Computed values

SevenNet-0 (machine-learned potential) run on Ni2PtRu3 in Cmmm finished: bulk elastic modulus = 232 GPa
SOGGA run on Al2AsP in R-3m finished: calculated Eg^dir = 0.503 eV
PET-OMat-S (machine-learned potential) run on RuSn2 in I4/mcm, uniaxial [100] strain of -2.4%, laterally clamped finished: strain-induced change in total energy = 7.183 meV per atom, uniaxial stress (+ tensile, − compressive) = -4.871 GPa
r2SCANh run on CdO4Sn2Zn in Imm2 finished: calculated Eg^dir = 1.608 eV